Calculated properties

Task: estimate the DD-PBE0 on HSE06 geometries result for a La–Ta defect pair (La_Zr–Ta_Hf) in ordered Hf0.5Zr0.5O2 (No. 7) (polar orthorhombic phase, Hf and Zr in alternate (001) planes, charge +1, spin 1/2, about C1 symmetry, nucleus: Ta with 7 O at 1.93 to 2.24 Å, part of the defect, 5.12 Å from the atom with the most spin) (remark: transition-metal guests' couplings missed their lab check; a lower, rearranged state exists; the isotropic part lacks core polarization).
Answer: ¹⁸¹Ta anisotropic hyperfine parameter b (A∥ = a + 2b) 0.13 MHz

Q: What does r2SCAN give for zinc-blende-type GaN alloyed with Li and Zr at cation fractions of 8.33% and 16.7%, respectively (fully relaxed, single Ga36Zr8Li4N48 SQS) (remark: not checked against measurements)?
A: The a lattice parameter is 4.591 Å.

Task: estimate the r2SCAN result for monoclinic β-Ga2O3 (C2/m) with 8.33% of the Ga atoms replaced by P (3.2×10²¹ cm⁻³) (periodic array of neutral dopants, site beside 4 O, at the undoped r2SCAN lattice, second-lowest competing form, site symmetry m) (remark: not checked against measurements).
Answer: energy relative to the preferred form with site symmetry m 1.11 eV, mean radius R1 of the first coordination shell of P 1.560 Å, shortest P nearest-neighbor distance 1.552 Å, longest bond length around P 1.566 Å and displacement of the P atom from its ideal lattice site 0.04 Å

Task: estimate the HSE06 result for an O vacancy with extra H near the As-terminated In0.5Ga0.5As(001)/Al2O3 interface (depth 2.8 Å into a-Al2O3 above interface 1, the upper In0.5Ga0.5As(001) face with As termination) (remark: one site in one model).
Answer: total spin magnetic moment (q = 0) 1 Bohr magnetons, shortest bond length of the H atom, to Al, charge state 0 1.712 Å, IAO partial charge on H (charge state 0) -0.24 e and peak single-atom spin from Hirshfeld population analysis, on Al, in the 0 charge state 0.30 Bohr magnetons

Q: What does PBEsol give for the band of the Si-O stretch of O bonded to Hf and Si (mixed with the Hf-O stretch of O bonded to Hf and Si; one mode per cell) at the reacting site after the step O-HfCl3* + MeOH → O-HfCl2(OMe)* + HCl (earlier: HfCl4 binds at O-H and loses Cl as HCl) on SiO2(101) (α-cristobalite, 4.9 single silanols/nm²) (slab model with a cell area of 1.6 nm²) (remark: such values missed their lab check in r2SCAN+rVV10; the product may have lower forms)?
A: The wave number (harmonic) is 1008 cm^-1.

Task: estimate the r2SCAN result for Si diffusion along the coincidence interface of Ir(111) with Si-terminated 3C-SiC(111) (domain-matched at 4:3 surface unit cells, 30° twist, SiC carrying strains of 1.9% and 1.9%) (remark: this method missed its lab check; an idealized interface).
Answer: solute segregation energy from the preferred site in bulk iridium (negative for binding) -0.68 eV

Task: estimate the r2SCAN+rVV10//rev-vdW-DF2 result for the reaction Br2* → 2 Br* on Si-terminated tetragonal WSi2(112) (remark: the same calculation in rev-vdW-DF2 missed its lab check; no saddle, as the path falls straight to the products; a reactant or product has no intact minimum).
Answer: apparent activation energy along the proposed path, relative to the reactant in the gas phase -1.43 eV

Task: estimate the PBEsol on HSE06 geometries result for interstitial Si (Si_i) in 3C-silicon carbide (3C polytype, charge +3, spin 1/2, about C3v symmetry, nucleus: C with 4 Si at 1.87 to 1.89 Å, 5.65 Å from the atom with the most spin, mean of 4 alike) (remark: the cell is far too small for this state).
Answer: ¹³C isotropic hyperfine parameter a_iso 17.7 MHz, axial component b of the carbon-13 hyperfine tensor (A∥ = a + 2b) 0.03 MHz and atomic spin population (Voronoi partitioning) 0.003 electrons